DFT results

[RPBE//rev-vdW-DF2] RhCl(CO)2(a) → RhCl(CO)(a) + CO(a) on Rh(111) precovered with 5.0 × 10¹⁴ C2H5/cm², 1.01 nm² cell (remark: the saddle has no imaginary mode on a rigid slab): transition-state energy relative to the gas-phase reactant = 0.13 eV, change in apparent activation energy relative to the clean surface, both measured from the gas phase = 1.79 eV
[optB88-vdW//rev-vdW-DF2] the reaction Ir(MeCp)(chd)* → Ir(MeCp)* + chd* on Ir(211) precovered with 7.7 NH per nm², 1.82 nm² cell, chd: 1,3-cyclohexadiene (remark: the same calculation in rev-vdW-DF2 missed its lab check on clean surfaces' barriers; the barrier may be far too high, as the path may not begin at the reactant's lowest pose; a lower path may have been missed; DFT didn't follow the whole path): transition-state energy relative to the gas-phase reactant = 0.06 eV
[optB88-vdW//rev-vdW-DF2] *HCOOH → *CHOH + *O on CH2CHCHCH2*-precovered Ru(0001), 2.0 CH2CHCHCH2* nm⁻², 1.02 nm² cell (remark: the same calculation in rev-vdW-DF2 missed its lab check on clean surfaces' barriers; any barrier to entering the layer is left out): transition-state energy relative to the gas-phase reactant = -0.13 eV
[optB88-vdW//rev-vdW-DF2] reaction Mo(CH2CHCH2)Cp(CO)2* → Mo(CH2CHCH2)(CO)2* + (Cp)* on Mo(321) precovered with 10.8 O per nm², 1.67 nm² cell (remark: the same calculation in rev-vdW-DF2 missed its lab check on clean surfaces' barriers; the barrier may be far too high, as the path may not begin at the reactant's lowest pose; the layer rearranges into a higher form than its reference, and a lower one may exist; the path may rise further; any barrier to entering the layer is left out; only an estimate, as no saddle converged): transition-state energy relative to the gas-phase reactant = 0.37 eV
[RPBE//rev-vdW-DF2] CuCl(ads) → Cu(ads) + Cl(ads) on Al-terminated θ-CuAl2(001) with a preadsorbed Cu coverage of 5.5 nm⁻², 1.46 nm² cell (remark: the layer has a lower arrangement that the search missed; the surface itself rearranges; the layer rearranges into a lower form than its reference; a lower path, on which other bonds change too, may exist): transition-state energy relative to the gas-phase reactant = -2.79 eV